Simulation summary

Formula, Symmetry, System, Theory, Result
Mg₆ZnSn, P4/mmm, constrained to the Mg₆HgSn lattice, PBE, density of states within about 0.2 eV of the Fermi level 0.432 states/eV per atom
GeBi₂STe₃, R3m, -, LDA, volume 28.7 Å³ per atom